Calculated properties

We ran DFT (r2SCAN) on TaNbC (space group P3m1) (biaxially strained by +4.5% in the (10-10) plane) and found that its V/N is 14.8 A^3/atom.
When Cs2CdPbI6 (space group Fm-3m) is calculated with DFT-LDA, the formation energy is -1.40 eV per atom.
We ran DFT (PBE) on HfW3Si3Ge (space group Pm) and found that its formation energy is -0.10 eV per atom.
When γ-indium monoselenide (space group R3m) ([0001] axis strained uniaxially by +3%) is calculated with PBE+D3(BJ), the minimum optical phonon frequency ω_min at the Γ point (imaginary modes negative) is 37.64 cm^-1.
We ran DFT (PBE) on low cristobalite (silicon dioxide) (under 6 GPa) and found that its minimum optical phonon frequency ω_min at the Γ point (imaginary modes negative) is 77.70 cm^-1.
We ran B3LYP on Sn3ZnO4 (space group Fmm2) (remark: doubtful: it includes the strain energy of another functional's geometry) and found that its relative energy taking the Pmm2 atomic ordering with 35% unlike-species pairs as zero is -2.076 meV atom⁻¹.
We ran DFT (PBEsol) on AgCuIn2 (space group Pmmm) and found that its cell length a is 3.022 angstrom, its b is 3.715 angstrom, its c lattice constant is 6.535 angstrom, its crystal density is 9.077 g/cm³ and its mean distance to the closest neighbouring atom is 2.870 angstrom.
When RuMnAl2 (space group P4/mmm) is calculated with SevenNet-0 (machine-learned potential), the bulk modulus is 105 GPa.
We ran DFT (PBE) on Rb4HCl3 (space group P4/mmm) and found that its minimum optical phonon frequency ω_min at the Γ point (imaginary modes negative) is 24.92 cm^-1.
When TaAl2 (space group P6222) (at 12 GPa) is calculated with DFT (PBEsol), the cell length a is 4.834 angstrom, the c lattice constant is 6.788 angstrom, the crystal density is 8.520 g/cm³, the mean distance to the closest neighbouring atom is 2.650 angstrom, the d_min(Ta–first shell) is 2.650 angstrom and the distance from tantalum to the furthest atom in its first coordination sphere is 2.807 angstrom.
We ran rev-vdW-DF2 on a two-dimensional structure of Ge2SSe (both in-plane lattice constants changed by +0.5%) and found that its theoretical lowest direct band-gap energy E_dir is 1.340 eV.
When Li2RhAl (space group F-43m) ([110] axis strained uniaxially by +1.2%) is calculated with DFT (PBE), the DOS near E_F (about ±0.2 eV) is 0.335 states/eV per atom and the mean Fermi velocity ⟨v_F⟩ is 7.753 10⁵ m/s.
We ran DFT (PBEsol) on Ni2InSb (space group Pmn2_1) and found that its distance from antimony to the furthest atom in its first coordination sphere is 2.636 angstrom.
When delafossite PdCoO2 (space group R-3m) (+2.4% uniaxial strain along [11-20]) is calculated with DFT (PBE), the average Poisson strain is -0.596 %.
When Ge2STe (space group Cm) ([100] axis strained uniaxially by +2.4%) is calculated with DFT (PBE) (remark: doubtful), the cell length a is 7.711 angstrom.
We ran DFT (PBE) on Zr2MnGeSi3 (space group Cmcm) and found that its cell length a is 3.710 angstrom, its b is 33.67 angstrom and its c lattice constant is 3.693 angstrom.
When Bi6TeSe5 (space group P3m1) (+2% biaxial strain in the (0001) plane, other dimensions held) is calculated with GFN1-xTB (tight binding), the energy relative to the unstrained structure is 8.484 meV atom⁻¹ and the mean in-plane stress σ_∥ (positive = tensile) is 2.270 GPa.
When lithium niobate-type magnesium metatitanate is calculated with SevenNet-0+D3(BJ) (machine-learned potential), the Voigt–Reuss–Hill shear modulus is 71.16 GPa, the Young's modulus E in the Hill approximation is 186.4 GPa, the elastic modulus C11 is 283.4 GPa, the elastic modulus C12 is 126.8 GPa, the elastic modulus C13 is 100.9 GPa and the elastic modulus C33 is 251.5 GPa.
We ran SevenNet-0 (machine-learned potential) on ScHF (space group F-43m) and found that its V/N is 11.5 A^3/atom.
We ran PBE0@PBE on NaH (space group Fm-3m) and found that its theoretical lowest direct band-gap energy E_dir is 6.531 eV.
We ran revTPSS on Ta (space group Im-3m) and found that its bulk modulus is 212 GPa. In experiments on it, the bulk modulus is 196.3 GPa (bcc, polycrystal, 298 K).
When cubic germanium monosulfide (space group Fm-3m) is calculated with DFT-LDA, the bulk modulus is 78 GPa. When GeS (alpha-SnS type, Pnma) is measured, the bulk modulus is 40.7 GPa.
When Cr2HF (space group P-4m2) (under 6 GPa) is calculated with DFT (r2SCAN) (remark: not the ground state), the DOS near E_F (about ±0.2 eV) is 0.657 states/eV per atom, the spin polarization near the Fermi level is 55.31 % and the maximum site-projected spin moment is 2.686 μ_B.
We ran B3LYP on Mg3SeTe2 (space group I-4m2) and found that its theoretical band gap is 3.51 eV.